Computed values

- reaction Rh(C2H4)2(acac)* → Rh(C2H4)2* + acac* on Rh(111) precovered with 7.6 CO per nm², 1.57 nm² cell, acac: acetylacetonate: r2SCAN+rVV10//rev-vdW-DF2 (remark: the same calculation in rev-vdW-DF2 missed its lab check on clean surfaces' barriers; the barrier may be far too high, as the path may not begin at the reactant's lowest pose; DFT didn't follow the whole path; the slab's lower magnetic state isn't used) forward activation barrier from the adsorbed reactant 1.21 eV, saddle-point energy with respect to the gaseous reactant -1.36 eV, transition-state energy relative to that on the clean surface, both referenced to the gas phase 1.20 eV